r2SCAN+D3(BJ) predicts that a freestanding sheet of Bi2MgTe4 (R-3m, No. 166) (1 monolayer) has a cleavage energy E_cl of 0.3 J/m^2.